compound & method & remark & log10 of the rate constant in cm³ molecule⁻¹ s⁻¹ (100 °C, high-pressure limit) & log10 of the rate constant in cm³ molecule⁻¹ s⁻¹ (200 °C, high-pressure limit) & log10 of the rate constant in cm³ molecule⁻¹ s⁻¹ (300 °C, high-pressure limit) & log10 of the rate constant in cm³ molecule⁻¹ s⁻¹ (400 °C, high-pressure limit) \\
\hline
SiH3N(CH3)2 + HI → SiH2IN(CH3)2 + H2 (gas-phase protonolysis) & transition-state theory with Eckart tunneling on PBE0-D3(BJ)//ωB97X-D3(BJ) & the same calculation in ωB97M-V missed its lab check on rates & -26.1 & -23.4 & -21.6 & -20.4 \\